Simulation summary

HSE06 predicts that the V_{Mg}–V_{Mg} pair in cubic magnesium monoxide in Fm-3m, cubic (charge -2, spin 1, about D2h symmetry) has a total spin-up minus spin-down population of the Mg atoms of -0.01 electrons and a total spin-up minus spin-down population of the O atoms of 2.01 electrons. DD-PBE0 on HSE06 geometries gives Mg_{Ti} in anatase titanium(IV) oxide (spin-1/2 center with charge -1 and roughly C_2v symmetry) (remark: this charge is never the stable one) a total spin-up minus spin-down population of the Mg atoms of 0.00 electrons, a total spin-up minus spin-down population of the O atoms of 1.06 electrons and a total spin-up minus spin-down population of the Ti atoms of -0.06 electrons. PBEsol on HSE06 geometries predicts that the Mg_{Zn}–V_{Zn} pair in wurtzite zinc monoxide in P63mc, hexagonal (charge state 0, total spin 1, approximate point group C1) has a total spin-up minus spin-down population of the Mg atoms of 0.00 electrons, a total spin-up minus spin-down population of the O atoms of 1.73 electrons and a total spin-up minus spin-down population of the Zn atoms of 0.27 electrons. PBEsol on HSE06 geometries gives Mg_{Si} in beta-trisilicon tetranitride in P63/m, hexagonal (Q = -1, S = 1/2, point group ~Cs) a total spin-up minus spin-down population of the Mg atoms of 0.00 electrons, a total spin-up minus spin-down population of the N atoms of 0.98 electrons and a total spin-up minus spin-down population of the Si atoms of 0.02 electrons. r²SCAN on HSE06 geometries predicts that the Mg_{Si}–N_{O} pair in α-quartz silicon(IV) oxide (charge state 0, total spin 1/2, approximate point group C1) has a total spin-up minus spin-down population of the Mg atoms of 0.00 electrons, a total spin-up minus spin-down population of the N atoms of 0.71 electrons, a total spin-up minus spin-down population of the O atoms of 0.27 electrons and a total spin-up minus spin-down population of the Si atoms of 0.02 electrons.